Computed values

SevenNet-0 (machine-learned potential) predicts that monoclinic MgAg<sub>2</sub>Zn<sub>6</sub> in C2/m, No. 12 (remark: without LO-TO splitting) has a top optical phonon of 219 cm-1.

GGA-PBEsol predicts that TaTi3Bi2P2 in P3m1 has a density of states within about 0.2 eV of the Fermi level of 0.427 states/eV per atom, a shear modulus (Hill average) of 70.98 GPa, a Young's modulus (Hill average) of 178.3 GPa, an elastic constant C11 of 194.1 GPa, an elastic constant C12 of 80.35 GPa and an elastic constant C13 of 90.43 GPa.

PET-OMAD-S (machine-learned potential) predicts that tetragonal ScRhPtSn in I-4m2, No. 119 (+1.5% isotropic strain within the (110) plane) has an energy relative to the unstrained cell of 6.474 meV/atom and a mean in-plane stress, positive in tension of 4.149 GPa.

HSEsol predicts that monoclinic Sr<sub>6</sub>AsP<sub>2</sub>At<sub>3</sub> in C2/m, No. 12 (C2/m configuration, 33% heteroatomic pairs) (remark: doubtful: it includes the strain energy of another functional's geometry) has an energy relative to the C2/m order with 67% unlike pairs of 0.345 meV/atom.